DFT results

compound; system; method; remark; Arrhenius activation energy of the reaction from the adsorbed state at 400 °C [eV]; log10[k(400 °C)/s⁻¹] for the adsorbed precursor state reacting; log10 of the backward rate constant (s⁻¹) at 400 °C; log10 of the reactive sticking probability at 400 °C
amorphous SiO2 with 4.1 OH per 100 Å² of surface; "reaction O-H* + MoOCl4 → O-MoOCl3* + HCl at a full inhibitor layer of (dimethylamino)trimethylsilane (bound by SiMe3(NMe2) + H* → SiC3H9* + C2H7N; 2.8 per nm²), less one molecule per cell,, lateral cell area 1.45 nm², under 10 Pa of gas"; transition-state theory on optB88-vdW//r²SCAN+rVV10; "not checked against measurements; one patch of a glass that a learned potential made; the slab has a lower form; with estimated vibrations"; 0.88; 5.8; 9.3; -5.8